Simulation summary

| Compound | Symmetry | Case | Functional | Result |
|---|---|---|---|---|
| layered LiCoO2 | R-3m | +3.6% uniaxial strain along [1-100] | r²SCAN+rVV10 | elastic strain energy 11.16 meV atom⁻¹; uniaxial tensile stress (negative in compression) 12.54 GPa |
| tetragonal AlB₃N₄ | #115 | +3% uniaxial strain along [110], other dimensions held | WC | elastic strain energy 10.57 meV atom⁻¹; uniaxial tensile stress (negative in compression) 16.38 GPa |
| rhombohedral HgZn₄SSe₄ | #160 | +1% biaxial strain in the (10-10) plane, other dimensions held | r2SCAN meta-GGA | elastic strain energy 2.155 meV atom⁻¹; mean biaxial stress (tension positive) 1.446 GPa |
| cubic ZnTe | #216 | +0.75% biaxial strain in the (111) plane | MS2 | elastic strain energy 0.922 meV atom⁻¹; mean biaxial stress (tension positive) 0.781 GPa |
| cubic LiZnN | #216 | +1% uniaxial strain along [111] | PBEsol+D3 | elastic strain energy 0.526 meV atom⁻¹; uniaxial tensile stress (negative in compression) 1.916 GPa |
| monoclinic Sr₂TaNbO₇ | #8 | -4.5% biaxial strain in the (001) plane | SevenNet-l3i5 (machine-learned potential) | elastic strain energy 20.46 meV atom⁻¹; mean biaxial stress (tension positive) -4.144 GPa |
| monoclinic GaAlB₂N₄ | #8 | -2.4% biaxial strain in the (100) plane, other dimensions held | SevenNet-l3i5 (machine-learned potential) | elastic strain energy 19.83 meV atom⁻¹; mean biaxial stress (tension positive) -16.54 GPa |
| rhombohedral InGa₃P₃Sb | #160 | +0.5% biaxial strain in the (0001) plane | SevenNet-0 (machine-learned potential) | elastic strain energy 0.374 meV atom⁻¹; mean biaxial stress (tension positive) 0.483 GPa |
| triclinic BaAl₂SiSe₆ | #1 | +2.4% biaxial strain in the (010) plane, other dimensions held | DFT (PBEsol) | elastic strain energy 5.926 meV atom⁻¹; mean biaxial stress (tension positive) 1.413 GPa |
| chalcopyrite CdSiAs2 | I-42d | +3% shear strain between [110] and [001] | r²SCAN+rVV10 | elastic strain energy 3.157 meV atom⁻¹; shear stress σ_s 1.422 GPa |
| zinc-blende GaN | - | +3% uniaxial strain along [111], other dimensions held | WC | elastic strain energy 12.23 meV atom⁻¹; uniaxial tensile stress (negative in compression) 11.11 GPa |
| tetragonal MgZnO₂ | #129 | +3% uniaxial strain along [100] | PET-OMAD-S (machine-learned potential) | elastic strain energy 6.296 meV atom⁻¹; uniaxial tensile stress (negative in compression) 6.689 GPa |